Relaxed structures from a DFT study of interstitial Na in Zn4SeS3 (P-43m)

They can include metastable forms and reference structures, such as a clean host or a free molecule. Learned potentials proposed many of the starting structures, and made any amorphous part.

A periodic cell (NaS18Se6Zn24, charge +1), relaxed in r2SCAN:
49
Lattice="-5.4591 -5.4591 5.4591 -5.4591 5.4591 5.4591 -5.4591 0 -10.9182" pbc="T T T"
S -8.166 0.021 -8.155
Zn -9.501 -1.381 -6.837
Zn -6.855 1.408 -6.815
Se -10.917 -5.413 -5.444
S -8.158 -2.71 -5.435
Se -10.889 0.023 -5.433
Se -5.428 0.025 -5.441
S -8.159 2.776 -5.435
Zn -9.464 1.408 -4.057
Zn -6.814 -1.378 -4.034
Zn -12.319 -1.338 -4.037
Zn -9.639 -3.896 -3.911
S -10.814 2.838 -2.787
S -5.422 -2.699 -2.709
S -13.639 0.047 -2.691
S -8.151 0.022 -2.717
S -2.686 0.01 -2.703
S -10.961 -2.625 -2.626
S -5.35 2.669 -2.629
Zn -12.14 1.56 -1.505
Zn -6.807 -4.014 -1.376
Zn -9.446 -1.356 -1.355
Zn -4.024 -1.382 -1.383
Zn -9.456 4.122 -1.371
Zn -6.838 1.385 -1.345
S -8.151 -2.711 0.024
Na -13.616 0.025 0.024
Se -10.859 0.042 0.031
Se -5.426 -0.009 0.025
S -8.167 2.75 0.003
Zn -9.449 -4.067 1.409
Zn -6.832 -1.379 1.431
Zn -1.411 -1.355 1.403
Zn -9.47 1.45 1.447
Zn -4.016 1.389 1.394
Zn -6.856 4.094 1.386
Zn -12.124 -1.498 1.553
S -13.599 0.047 2.737
S -5.507 2.671 2.675
S -5.437 -2.697 2.756
S -8.171 0.01 2.751
Zn -4.196 3.966 3.952
Zn -6.85 -4.006 4.059
Zn -9.464 -1.364 4.119
Zn -6.867 1.391 4.097
S -8.15 -2.705 5.503
Se -10.889 0.027 5.482
S -8.165 2.748 5.483
Zn -9.512 1.446 6.881

A periodic cell (NaS18Se6Zn24, charge -1), relaxed in r2SCAN with forces of up to 0.11 eV/Å left:
49
Lattice="-5.4591 -5.4591 5.4591 -5.4591 5.4591 5.4591 -5.4591 0 -10.9182" pbc="T T T"
Zn -6.859 1.379 -6.877
S -8.072 -2.649 -5.652
Se -5.463 -0.022 -5.46
S -8.196 2.75 -5.527
Se -10.91 -0.006 -5.449
Zn -9.467 1.433 -4.102
Zn -6.855 -1.454 -3.976
Zn -8.807 -3.158 -3.28
S -10.867 2.764 -2.818
S -11.067 -2.661 -2.712
S -2.682 -0.026 -2.73
S -8.172 0.082 -2.732
S -5.324 2.613 -2.665
Zn -7.083 -3.789 -1.648
Zn -12.19 1.455 -1.556
Zn -9.465 -1.431 -1.414
Zn -3.975 -1.403 -1.374
Zn -6.848 1.414 -1.375
Zn -9.507 3.991 -1.361
Se -10.92 -0.027 0.004
Se -5.453 -0.041 -0.003
Se -0.057 0.013 0.001
S -8.18 2.677 0.042
S -8.195 -2.687 0.132
Na -13.81 0.19 0.24
Zn -6.84 4.089 1.333
Zn -9.464 -4.139 1.389
Zn -1.415 -1.384 1.364
Zn -9.495 1.353 1.419
Zn -4.04 1.375 1.351
Zn -12.186 -1.634 1.5
Zn -6.842 -1.393 1.468
S -5.519 2.65 2.641
S -5.459 -2.738 2.745
S -2.738 0.006 2.7
S -10.758 2.761 2.726
S -13.531 -0.288 2.793
S -8.186 -0.017 2.772
Zn -4.067 -1.385 4.017
Zn -4.283 4.001 3.979
Zn -6.862 -4.063 4.061
Zn -9.558 -1.35 4.118
Zn -6.873 1.386 4.082
S -8.208 -2.713 5.443
Se -11.022 0.098 5.367
S -8.189 2.686 5.497
Zn -9.591 1.36 6.838
Zn -6.929 -1.37 6.861
S -8.255 0.009 8.21

A periodic cell (NaS18Se6Zn24, atomic moments summing to 0.6 μB), relaxed in r2SCAN:
49
Lattice="-5.4591 -5.4591 5.4591 -5.4591 5.4591 5.4591 -5.4591 0 -10.9182" pbc="T T T"
Zn -6.882 1.39 -6.867
S -8.092 -2.667 -5.564
Se -5.457 0.011 -5.465
S -8.196 2.77 -5.499
Se -10.912 0.005 -5.447
Zn -9.471 1.424 -4.095
Zn -6.837 -1.392 -4.024
Zn -8.91 -3.361 -3.358
S -10.855 2.8 -2.821
S -11.023 -2.67 -2.688
S -8.18 0.045 -2.735
S -2.715 -0.023 -2.739
S -5.356 2.642 -2.669
Zn -12.175 1.489 -1.555
Zn -6.872 -3.975 -1.427
Zn -9.497 -1.397 -1.408
Zn -4.024 -1.408 -1.393
Zn -6.863 1.395 -1.378
Zn -9.515 4.052 -1.377
S -8.183 -2.706 0.043
Se -10.914 0 0.004
Se -5.457 -0.029 -0.011
Se -0.048 0.027 0.003
S -8.204 2.707 0.006
Na -13.791 0.141 0.143
Zn -1.428 -1.374 1.346
Zn -9.469 -4.1 1.38
Zn -6.847 -1.396 1.429
Zn -9.509 1.392 1.421
Zn -4.035 1.368 1.357
Zn -6.878 4.064 1.361
Zn -12.172 -1.573 1.486
S -5.529 2.638 2.641
S -5.467 -2.731 2.74
S -8.198 -0.017 2.74
S -2.74 -0.004 2.718
S -10.861 2.745 2.728
S -13.546 -0.116 2.785
Zn -4.075 -1.392 4.044
Zn -4.308 3.994 3.97
Zn -6.862 -4.075 4.051
Zn -9.512 -1.379 4.1
Zn -6.884 1.37 4.075
S -8.185 -2.727 5.454
Se -10.938 0.028 5.454
S -8.201 2.697 5.472
Zn -6.897 -1.374 6.854
Zn -9.541 1.395 6.878
S -8.222 0.004 8.219

A periodic cell (NaS18Se6Zn24, charge -1), relaxed in r2SCAN with forces of up to 0.11 eV/Å left:
49
Lattice="-5.4591 -5.4591 5.4591 -5.4591 5.4591 5.4591 -5.4591 0 -10.9182" pbc="T T T"
Zn -6.803 1.319 -6.89
S -8.254 2.638 -5.692
Se -5.341 -0.1 -5.597
Se -10.89 -5.404 -5.459
S -8.177 -2.7 -5.515
Se -10.892 0.028 -5.431
Zn -6.795 -1.363 -4.139
Zn -9.438 1.482 -4.01
Zn -9.607 -3.74 -3.948
Zn -7.462 3.173 -3.295
S -10.999 2.786 -2.851
S -5.412 -2.659 -2.753
S -8.152 -0.06 -2.763
S -11.042 -2.578 -2.669
S -2.671 0.009 -2.739
Zn -9.215 3.869 -1.723
Zn -6.828 -3.873 -1.382
Zn -9.498 -1.353 -1.371
Zn -4.036 -1.354 -1.435
Zn -6.88 1.411 -1.398
Zn -12.154 1.475 -1.447
Se -10.873 0.024 0.017
Se -5.457 -0.014 -0.007
S -8.176 -2.659 0.057
S -8.179 2.708 0.075
Na -13.504 -0.216 0.277
Zn -9.484 -4.136 1.311
Zn -1.459 -1.359 1.314
Zn -6.864 -1.351 1.437
Zn -9.524 1.409 1.421
Zn -4.054 1.391 1.36
Zn -6.864 4.09 1.35
S -5.532 2.677 2.642
S -5.461 -2.698 2.729
S -2.744 -0.003 2.679
S -10.716 -2.85 2.766
S -8.189 0.019 2.763
S -13.726 0.394 2.8
Zn -4.198 3.983 3.906
Zn -4.064 -1.365 4.044
Zn -6.852 -4.022 4.052
Zn -9.501 -1.398 4.062
Zn -6.857 1.383 4.082
Se -10.923 0.042 5.419
S -8.212 2.733 5.418
S -8.17 -2.709 5.478
Zn -6.918 -1.304 6.854
Zn -9.54 1.431 6.853
S -8.232 0.053 8.221

A periodic cell (NaS18Se6Zn24, atomic moments summing to 0.6 μB), relaxed in r2SCAN with forces of up to 0.11 eV/Å left:
49
Lattice="-5.4591 -5.4591 5.4591 -5.4591 5.4591 5.4591 -5.4591 0 -10.9182" pbc="T T T"
Zn -6.916 1.38 -6.86
S -8.288 -2.723 -5.451
Se -5.534 -0.053 -5.487
S -8.239 2.718 -5.48
Zn -6.906 -1.427 -4.061
Zn -4.135 1.354 -4.115
Zn -9.456 -4.234 -4
Zn -9.561 1.382 -4.032
Zn -11.567 -0.538 -3.218
S -2.839 -0.158 -2.874
S -5.507 2.684 -2.791
S -10.847 -2.852 -2.659
S -8.184 -0.012 -2.74
S -10.975 2.761 -2.744
Zn -6.897 -4.079 -1.385
Zn -4.144 -1.452 -1.426
Zn -9.525 -1.372 -1.381
Zn -12.386 1.43 -1.377
Zn -6.858 1.366 -1.425
Zn -9.565 4.03 -1.397
S -8.23 2.665 -0.051
S -8.235 -2.763 0.004
Se -5.528 -0.073 -0.013
Se -10.968 0.005 0.022
Zn -4.12 1.39 1.304
Zn -6.871 3.987 1.295
Zn -12.337 -1.454 1.358
Zn -6.916 -1.442 1.405
Zn -9.552 1.385 1.395
S -2.728 0.033 2.627
S -5.526 -2.771 2.737
S -8.237 -0.019 2.699
S -10.987 2.681 2.707
S -5.499 2.707 2.666
S -13.619 -0.096 2.76
Zn -7.088 -4.224 3.886
Zn -4.013 -1.336 3.907
Zn -9.573 -1.438 3.993
Zn -6.933 1.414 3.99
Zn -4.1 4.016 4.008
S -8.339 -2.854 5.276
Se -5.435 0.075 5.316
Se -10.939 -0.028 5.42
S -8.233 2.723 5.425
Se -5.506 5.451 5.385
Na -5.838 -2.568 5.675
Zn -9.576 1.401 6.816
Zn -6.874 4.057 6.796
S -8.309 0.057 8.212

A periodic cell (NaS18Se6Zn24, charge -1), relaxed in r2SCAN with forces of up to 0.12 eV/Å left:
49
Lattice="-5.4591 -5.4591 5.4591 -5.4591 5.4591 5.4591 -5.4591 0 -10.9182" pbc="T T T"
Zn -7.038 1.533 -7.036
Se -5.581 0.032 -5.564
S -8.242 -2.719 -5.433
S -8.263 2.743 -5.411
Zn -4.14 1.371 -4.162
Zn -6.878 -1.379 -4.086
Zn -9.538 1.356 -4.063
Zn -9.371 -4.207 -3.961
S -2.855 -0.114 -2.891
S -5.502 -2.735 -2.754
S -10.911 2.714 -2.754
S -5.494 2.691 -2.798
S -10.695 -2.812 -2.664
S -8.171 0.005 -2.729
Zn -6.85 -4.059 -1.383
Zn -9.447 -1.388 -1.38
Zn -4.147 -1.382 -1.398
Zn -6.83 1.366 -1.396
Zn -12.346 1.479 -1.4
Zn -9.586 4.059 -1.397
S -8.236 2.691 -0.067
S -8.164 -2.74 0.026
Se -10.946 0.002 -0.042
Se -0.034 0.008 -0.032
Se -5.411 0.064 0.065
Zn -12.314 -1.444 1.348
Zn -6.903 4.01 1.295
Zn -6.849 -1.364 1.38
Zn -9.559 1.403 1.369
Zn -3.89 1.589 1.55
S -2.686 -0.124 2.636
S -5.518 -2.725 2.741
S -8.227 0.014 2.671
S -5.591 2.753 2.711
S -13.566 -0.104 2.786
Zn -7.015 -4.219 3.833
Zn -9.567 -1.396 3.936
Zn -4.038 -1.271 3.997
Zn -6.894 1.371 4.032
Zn -4.096 4.048 4.009
S -8.289 -2.826 5.162
Se -10.902 -0.017 5.439
Se -5.494 0.039 5.446
S -8.239 2.721 5.384
Na -5.74 -2.597 5.668
Zn -9.552 1.47 6.841
Zn -6.845 3.959 6.776
Zn -7.709 -2.065 7.699
S -8.252 0.183 8.216

A periodic cell (NaS18Se6Zn24, charge -1), relaxed in r2SCAN:
49
Lattice="-5.4591 -5.4591 5.4591 -5.4591 5.4591 5.4591 -5.4591 0 -10.9182" pbc="T T T"
S -8.129 -0.061 -8.162
Zn -6.84 1.397 -6.84
S -8.223 -2.783 -5.561
Se -5.423 -0.025 -5.495
S -8.154 2.723 -5.436
Zn -6.881 -1.48 -4.208
Zn -9.544 -4.029 -4.091
Zn -9.565 1.391 -4.129
S -8.283 -0.155 -2.933
S -10.994 2.71 -2.855
S -5.577 -2.706 -2.762
S -10.958 -2.729 -2.745
S -5.491 2.744 -2.748
S -2.816 0.258 -2.608
Zn -6.966 1.22 -1.713
Zn -9.576 4.085 -1.59
Zn -6.887 -4.075 -1.434
Zn -4.175 -1.376 -1.445
Zn -9.613 -1.345 -1.391
Zn -12.243 1.346 -1.404
Zn -14.894 -1.348 -1.347
S -8.391 2.518 -0.507
S -8.227 -2.714 -0.077
Se -5.524 0.047 -0.005
Se -10.85 0.081 0.07
Na -5.943 2.888 0.263
Zn -9.538 -3.99 1.347
Zn -6.889 -1.451 1.344
Zn -12.279 -1.339 1.34
Zn -3.944 1.302 1.468
Zn -9.069 1.892 1.64
Zn -7.544 3.57 2.418
S -13.67 0.037 2.648
S -5.458 -2.708 2.697
S -8.168 -0.075 2.675
S -5.251 2.676 2.856
Zn -4.092 -1.4 4.045
Zn -9.544 -1.258 4.015
Zn -6.932 1.413 3.993
Zn -6.872 -3.906 4.104
Se -5.495 -5.425 5.426
Se -5.52 -0.013 5.414
S -8.268 2.743 5.443
S -8.259 -2.665 5.509
Se -10.993 0.039 5.471
Zn -9.555 1.373 6.84
Zn -6.892 4.035 6.773
Zn -6.886 -1.373 6.877
S -8.186 0.031 8.187

A periodic cell (NaS18Se6Zn24, charge -1), relaxed in r2SCAN with forces of up to 0.11 eV/Å left:
49
Lattice="-5.4591 -5.4591 5.4591 -5.4591 5.4591 5.4591 -5.4591 0 -10.9182" pbc="T T T"
Zn -6.817 1.359 -6.903
Zn -9.508 -1.33 -6.816
S -8.251 2.684 -5.742
Se -10.861 -5.402 -5.467
S -8.151 -2.712 -5.49
Se -5.379 -0.021 -5.511
Se -10.8 0.106 -5.356
Zn -6.79 -1.392 -4.093
Zn -12.295 -1.27 -4.058
Zn -9.588 -3.798 -3.953
Zn -9.266 1.638 -3.882
Zn -7.48 3.278 -3.166
S -10.98 2.847 -2.812
S -5.38 -2.675 -2.736
S -10.983 -2.594 -2.666
S -8.117 -0.082 -2.724
S -2.657 0.031 -2.716
S -13.644 0.074 -2.7
Zn -9.375 4.007 -1.539
Zn -6.801 -3.889 -1.364
Zn -9.468 -1.365 -1.353
Zn -4.015 -1.35 -1.418
Zn -6.849 1.408 -1.396
Zn -12.128 1.496 -1.448
Se -5.424 0.005 0.008
Se -10.825 0.054 0.011
S -8.144 -2.663 0.078
S -8.166 2.743 0.054
Na -13.443 -0.225 0.254
Zn -1.441 -1.33 1.32
Zn -9.471 -4.073 1.378
Zn -9.471 1.416 1.429
Zn -4.024 1.422 1.374
Zn -6.858 4.119 1.35
Zn -6.822 -1.343 1.45
S -5.532 2.697 2.625
S -2.732 0.005 2.69
S -10.702 -2.779 2.82
S -5.423 -2.672 2.759
S -8.134 0.039 2.78
S -13.683 0.317 2.817
Zn -4.172 3.994 3.872
Zn -6.823 -3.999 4.066
Zn -9.44 -1.363 4.103
Zn -6.79 1.383 4.117
S -8.175 2.749 5.425
S -8.117 -2.682 5.509
Se -10.879 0.066 5.453
Zn -9.494 1.464 6.876

A periodic cell (NaS36Se12Zn48, charge +1), relaxed in r2SCAN:
97
Lattice="5.4591 10.9182 5.4591 5.4591 5.4591 -10.9182 -5.4591 10.9182 -5.4591" pbc="T T T"
Zn 1.24 17.917 -14.847
S -0.005 13.663 -13.649
Zn 4.047 12.29 -12.291
Zn 1.399 14.981 -12.328
Zn 4.017 23.211 -12.296
S 2.713 8.204 -10.917
Se -0.007 10.931 -10.92
S 2.745 13.672 -10.935
Se 0.02 16.399 -10.933
S 2.735 19.125 -10.92
Zn 1.434 12.315 -9.567
Zn -1.406 15.016 -9.564
Zn 4.018 9.557 -9.535
Zn 6.85 12.325 -9.515
Zn 4.076 14.993 -9.522
Zn 1.408 17.801 -9.516
Zn 6.855 17.8 -9.519
Zn 4.061 20.454 -9.514
Zn 6.848 23.247 -9.512
S 0.085 13.735 -8.273
S 2.717 5.47 -8.183
S -0.001 8.204 -8.188
S -2.731 10.933 -8.174
S 2.722 10.943 -8.182
S 8.177 10.912 -8.197
S 5.461 13.66 -8.19
S 2.75 16.405 -8.202
S 8.18 16.392 -8.19
S 5.461 19.128 -8.191
S 2.727 21.851 -8.19
S 5.374 8.274 -8.109
Zn -1.24 12.459 -6.995
Zn 1.409 9.516 -6.873
Zn 4.065 12.338 -6.857
Zn 1.449 15.025 -6.854
Zn 6.851 14.991 -6.857
Zn 4.071 17.8 -6.861
Zn 9.487 17.811 -6.877
Zn 1.403 20.448 -6.861
Zn 6.85 20.453 -6.865
Zn 4.056 23.245 -6.866
Zn 4.018 6.852 -6.825
Zn 6.864 9.562 -6.816
S 2.73 2.741 -5.463
Se -0.011 5.474 -5.453
S -2.73 8.22 -5.458
Na -2.733 10.929 -5.463
Se 0.024 10.94 -5.452
S -2.729 13.635 -5.461
S 2.738 13.669 -5.457
S 8.178 13.659 -5.456
Se -0.008 16.368 -5.467
Se 5.455 16.391 -5.46
Se 10.888 16.391 -5.46
S 2.733 19.122 -5.458
S 2.72 8.209 -5.445
Se 5.446 10.942 -5.442
Zn 1.429 6.828 -4.071
Zn 4.068 14.994 -4.053
Zn 1.421 17.751 -4.095
Zn 6.847 17.782 -4.062
Zn 4.064 20.442 -4.064
Zn 4.062 9.529 -4.045
Zn 6.851 12.336 -4.044
Zn 1.429 12.356 -4.039
Zn -1.393 14.98 -4.048
Zn 9.49 14.972 -4.041
Zn -1.24 9.403 -3.932
S -0.08 19.037 -2.807
S -0.006 2.737 -2.732
S -2.733 5.476 -2.733
S 2.742 5.452 -2.726
S 0.078 8.124 -2.654
S 5.463 8.2 -2.727
S -2.725 10.937 -2.749
S 2.736 10.937 -2.722
S 0.007 13.662 -2.727
S 5.456 13.665 -2.72
S 2.732 16.393 -2.723
Zn 1.236 20.319 -1.531
Zn 1.396 4.059 -1.415
Zn 4.071 6.866 -1.406
Zn 1.437 9.551 -1.369
Zn -1.39 12.345 -1.395
Zn 4.064 12.337 -1.39
Zn 1.405 14.991 -1.394
Zn 6.847 14.988 -1.393
Zn 4.066 17.787 -1.407
Se 0.011 5.449 0.002
S 2.729 8.179 -0.002
Se 0.003 10.938 -0.006
Se 5.464 10.928 0.004
S 2.729 13.662 0.002
Se 0.004 16.393 0.001
Zn 4.022 9.548 1.369
Zn 6.85 12.339 1.39
Zn 4.051 14.987 1.4

A periodic cell (NaS36Se12Zn48, charge -1), relaxed in r2SCAN:
97
Lattice="5.4591 10.9182 5.4591 5.4591 5.4591 -10.9182 -5.4591 10.9182 -5.4591" pbc="T T T"
Zn 2.092 18.646 -14.193
Zn 1.398 14.878 -12.317
Zn 4.035 23.243 -12.298
Se 0.04 16.379 -10.953
S 2.767 13.605 -10.91
S 2.713 19.158 -10.776
Zn 1.453 12.282 -9.554
Zn -1.367 15 -9.563
Zn 4.089 15.029 -9.584
Zn 4.024 9.513 -9.541
Zn 1.404 17.769 -9.483
Zn 4.075 20.468 -9.466
S 0.111 13.697 -8.287
S 0.02 8.2 -8.203
S 5.315 8.227 -8.156
S 2.725 10.919 -8.185
S 8.174 10.99 -8.178
S 5.446 13.671 -8.226
S 2.752 16.376 -8.183
S 5.482 19.112 -8.19
S 2.71 21.858 -8.166
S 5.416 24.538 -8.198
Zn -1.252 12.406 -7.026
Zn 4.037 6.83 -6.864
Zn 1.412 9.517 -6.857
Zn 6.894 9.49 -6.852
Zn 4.083 12.321 -6.889
Zn 6.855 14.967 -6.882
Zn 9.487 17.742 -6.884
Zn 4.079 17.783 -6.874
Zn 1.392 20.427 -6.863
Zn 6.859 20.443 -6.869
Zn 1.426 15.005 -6.841
Zn 4.036 23.241 -6.845
S -2.63 13.711 -5.668
S 2.732 8.185 -5.46
Se -0.003 10.907 -5.452
Se 5.453 10.918 -5.467
S 2.76 13.644 -5.488
S 8.155 13.641 -5.455
Se 5.465 16.373 -5.468
Se 10.841 16.371 -5.48
S 2.733 19.099 -5.471
S 8.173 19.104 -5.489
Se 5.448 21.833 -5.459
S 2.719 2.738 -5.442
Se -0.037 16.326 -5.442
Na -2.903 11.112 -5.235
Zn 1.464 6.811 -4.092
Zn 4.077 9.505 -4.064
Zn 1.465 12.302 -4.077
Zn 6.834 12.307 -4.063
Zn 4.066 14.972 -4.07
Zn 9.502 14.978 -4.084
Zn 1.403 17.724 -4.12
Zn 6.87 17.771 -4.073
Zn 4.049 20.427 -4.059
Zn -1.27 9.301 -3.958
Zn -1.438 14.876 -3.937
S 2.771 5.45 -2.762
S -0.054 19.033 -2.82
S -2.729 5.472 -2.736
S 0.123 8.074 -2.678
S 5.446 8.173 -2.71
S -2.64 10.631 -2.682
S 2.754 10.898 -2.729
S 5.447 13.643 -2.726
S 0.194 13.68 -2.744
S 2.765 16.405 -2.75
S 8.163 16.355 -2.728
S 2.721 21.82 -2.711
Zn -1.617 12.581 -1.652
Zn 1.395 4.062 -1.472
Zn 1.184 20.372 -1.485
Zn -1.377 6.82 -1.382
Zn 4.058 6.842 -1.38
Zn 1.371 9.579 -1.365
Zn 4.054 12.315 -1.395
Zn 1.478 15.007 -1.384
Zn 6.837 14.97 -1.398
Zn 4.072 17.802 -1.424
Se -0.099 11.026 -0.116
Se 0.023 5.42 0.002
S 2.708 8.197 -0.025
Se 5.46 10.913 0.004
S 2.746 13.643 0.018
Se 0.011 16.382 -0.004
Se 5.448 16.386 -0.006
S 2.716 19.121 -0.048
Zn 1.343 12.287 1.337
Zn 1.395 6.875 1.39
Zn 4.019 9.518 1.369
Zn 6.853 12.317 1.414
Zn 4.056 14.979 1.401
Zn 1.398 17.796 1.389
S 2.687 10.912 2.682
S 5.431 13.638 2.716

A periodic cell (NaS36Se12Zn48, atomic moments summing to 0.5 μB), relaxed in r2SCAN:
97
Lattice="5.4591 10.9182 5.4591 5.4591 5.4591 -10.9182 -5.4591 10.9182 -5.4591" pbc="T T T"
Zn 1.973 18.47 -14.283
Zn 4.066 12.287 -12.3
Zn 1.391 14.938 -12.319
Zn 4.023 23.238 -12.3
Se -0.011 10.927 -10.916
S 2.758 13.645 -10.927
Se 0.028 16.394 -10.938
S 2.729 19.136 -10.866
Zn 1.449 12.298 -9.56
Zn -1.389 15.005 -9.559
Zn 4.028 9.525 -9.542
Zn 6.854 12.338 -9.519
Zn 4.081 15.002 -9.54
Zn 1.407 17.788 -9.501
Zn 4.061 20.467 -9.494
Zn 6.854 23.263 -9.517
S 0.099 13.711 -8.283
S 0.004 8.206 -8.191
S -2.745 10.916 -8.154
S 2.731 10.928 -8.188
S 8.176 10.954 -8.19
S 5.452 13.662 -8.196
S 2.753 16.392 -8.195
S 8.168 16.382 -8.205
S 5.468 19.128 -8.195
S 2.717 21.857 -8.176
S 5.435 24.567 -8.191
S 5.335 8.241 -8.128
Zn -1.251 12.422 -7.021
Zn 4.02 6.834 -6.852
Zn 1.414 9.516 -6.867
Zn 6.865 9.524 -6.852
Zn 4.075 12.321 -6.864
Zn 1.436 15.012 -6.855
Zn 6.856 14.983 -6.864
Zn 4.075 17.798 -6.869
Zn 9.505 17.761 -6.858
Zn 1.397 20.442 -6.859
Zn 6.852 20.452 -6.864
Zn 4.047 23.247 -6.855
S -2.639 13.697 -5.568
S 2.72 2.741 -5.451
Se -0.018 5.476 -5.46
S -2.748 8.233 -5.477
S 2.725 8.194 -5.452
Se -0.002 10.922 -5.461
S 8.161 13.648 -5.453
S 2.744 13.659 -5.472
Se 0 16.37 -5.462
Se 5.456 16.386 -5.464
S 2.742 19.122 -5.465
S 8.167 19.115 -5.476
Se 5.458 10.929 -5.449
Se 10.859 16.399 -5.449
Na -2.875 11.058 -5.319
Zn 1.442 6.823 -4.08
Zn 4.066 9.523 -4.062
Zn 1.433 12.332 -4.065
Zn 6.842 12.326 -4.052
Zn 4.066 14.984 -4.06
Zn 9.508 14.99 -4.082
Zn 1.423 17.756 -4.102
Zn 6.857 17.78 -4.064
Zn -1.26 9.357 -3.965
Zn -1.393 14.976 -4.012
Zn 4.05 20.446 -4.048
S -0.067 19.034 -2.82
S -2.735 5.478 -2.735
S 2.752 5.452 -2.741
S 0.094 8.109 -2.673
S 5.457 8.198 -2.728
S -2.647 10.805 -2.685
S 2.736 10.924 -2.732
S 0.075 13.671 -2.732
S 5.447 13.653 -2.718
S 2.747 16.401 -2.735
S 8.164 16.366 -2.73
Zn 1.144 20.376 -1.478
Zn 1.393 4.059 -1.436
Zn 4.07 6.857 -1.404
Zn 1.417 9.554 -1.377
Zn 4.053 12.326 -1.392
Zn -1.417 12.405 -1.431
Zn 1.433 15.007 -1.391
Zn 6.841 14.981 -1.395
Zn 4.056 17.808 -1.408
Se 0.019 5.444 0.005
S 2.726 8.182 -0.019
Se 5.461 10.927 0.005
Se -0.009 10.96 -0.027
S 2.732 13.661 0.009
Se 0.005 16.395 0.001
Zn 4.018 9.536 1.371
Zn 1.39 12.324 1.39
Zn 6.854 12.328 1.412
Zn 4.055 14.986 1.404
S 5.441 13.649 2.724

A periodic cell (NaS18Se6Zn24, charge +1), relaxed in HSE06:
49
Lattice="-5.4591 -5.4591 5.4591 -5.4591 5.4591 5.4591 -5.4591 0 -10.9182" pbc="T T T"
S -8.164 0.021 -8.152
Zn -9.503 -1.378 -6.833
Zn -6.856 1.41 -6.809
Se -10.904 -5.414 -5.445
S -8.159 -2.718 -5.436
Se -10.885 0.027 -5.426
Se -5.43 0.024 -5.443
S -8.159 2.791 -5.437
Zn -9.459 1.411 -4.061
Zn -6.814 -1.379 -4.038
Zn -12.319 -1.333 -4.039
Zn -9.641 -3.895 -3.909
S -10.813 2.841 -2.793
S -5.422 -2.699 -2.711
S -13.636 0.049 -2.68
S -8.152 0.02 -2.718
S -2.684 0.009 -2.702
S -10.964 -2.617 -2.619
S -5.348 2.668 -2.627
Zn -12.136 1.564 -1.503
Zn -6.806 -4.017 -1.376
Zn -4.025 -1.38 -1.381
Zn -9.457 4.125 -1.374
Zn -9.45 -1.349 -1.348
Zn -6.838 1.382 -1.344
S -8.153 -2.712 0.022
Na -13.617 0.028 0.024
Se -10.874 0.043 0.032
Se -5.43 -0.01 0.022
S -8.169 2.751 0
Zn -9.451 -4.074 1.406
Zn -6.831 -1.379 1.429
Zn -1.407 -1.349 1.396
Zn -9.475 1.447 1.44
Zn -4.02 1.382 1.391
Zn -6.855 4.094 1.384
Zn -12.122 -1.497 1.555
S -13.597 0.048 2.727
S -8.176 0.009 2.747
S -5.51 2.667 2.675
S -5.434 -2.7 2.758
Zn -4.199 3.967 3.95
Zn -6.844 -4.012 4.064
Zn -9.463 -1.364 4.123
Zn -6.866 1.383 4.1
S -8.148 -2.71 5.506
Se -10.889 0.027 5.482
S -8.161 2.747 5.483
Zn -9.511 1.441 6.88

A periodic cell (NaS18Se6Zn24, net moment 1 μB), relaxed in HSE06:
49
Lattice="-5.4591 -5.4591 5.4591 -5.4591 5.4591 5.4591 -5.4591 0 -10.9182" pbc="T T T"
Zn -6.888 1.383 -6.862
S -8.095 -2.679 -5.569
Se -5.458 0.013 -5.464
S -8.196 2.78 -5.501
Se -10.911 0.004 -5.447
Zn -9.473 1.426 -4.105
Zn -6.84 -1.397 -4.021
Zn -8.931 -3.366 -3.37
S -10.853 2.801 -2.825
S -11.033 -2.669 -2.684
S -13.683 0.002 -2.692
S -2.707 -0.02 -2.731
S -8.185 0.051 -2.739
S -5.361 2.64 -2.662
Zn -12.171 1.486 -1.56
Zn -6.867 -3.981 -1.423
Zn -9.495 -1.396 -1.408
Zn -4.021 -1.405 -1.39
Zn -6.861 1.388 -1.371
Zn -9.515 4.061 -1.383
S -8.186 -2.71 0.047
Se -10.921 0.004 0.003
Se -5.455 -0.033 -0.006
S -8.202 2.711 -0.001
Na -13.788 0.138 0.139
Zn -1.421 -1.363 1.344
Zn -9.469 -4.105 1.388
Zn -6.847 -1.396 1.429
Zn -9.505 1.389 1.413
Zn -4.036 1.366 1.356
Zn -6.876 4.065 1.36
Zn -12.165 -1.573 1.483
S -5.531 2.635 2.639
S -5.466 -2.731 2.739
S -8.197 -0.015 2.74
S -2.745 -0.007 2.721
S -10.854 2.741 2.728
S -13.546 -0.112 2.769
Zn -4.081 -1.393 4.046
Zn -4.312 3.994 3.97
Zn -6.855 -4.071 4.061
Zn -9.513 -1.377 4.101
Zn -6.884 1.37 4.079
Se -5.494 -5.427 5.466
S -8.188 -2.724 5.457
Se -10.935 0.024 5.455
S -8.196 2.701 5.475
Zn -6.9 -1.369 6.852
Zn -9.54 1.394 6.876
